Simulation summary

isolated slab with 6 metal-atom layers built from bulk ferroelectric Pca21 Hf$_{0.5}$Zr$_{0.5}$O$_2$ in the (100) orientation, polar axis c, Hf and Zr in alternate planes, with 2 HCl taken up on each face per 26 Å² cell
functional: r²SCAN+rVV10
remark: not checked against measurements
mean M–(μ_4-O) bond distance on the face with positive bound charge: 2.20 angstrom
average q$_{Bader}$ of O bound to 4 cations (P+ face): -1.34 e
mean distance from OH to its 2 neighboring cations at the surface with positive polarization charge: 2.06 angstrom
⟨q$_{Bader}$⟩ for OH coordinated by 2 cations on the positive polar face: -0.64 e

free-standing (010) slab of monoclinic (P21/c) ZrO$_2$ with 6 cation layers, with 2 × (O replaced by NH) on each face per 27 Å² cell
functional: r²SCAN+rVV10
remark: not checked against measurements
mean bond length of surface oxygen with 4 cation neighbours: 2.24 angstrom
mean net Bader charge of surface O coordinated to 4 metal atoms: -1.39 e

isolated slab with 4 metal-atom layers built from bulk ferroelectric Pca21 HfO$_2$ in the (111) orientation, polar axis c, with 1 × (F⁻ added on the positive face and O replaced by F on the negative face) per 45 Å² cell
functional: r²SCAN+rVV10
remark: not checked against measurements
mean M–(μ_4-O) bond distance on the face with positive bound charge: 2.17 angstrom
average q$_{Bader}$ of O bound to 4 cations (P+ face): -1.35 e